Computed values

1. wurtzite magnesium selenide in No. 186: LDA cell volume per atom 25.4 Å3/atom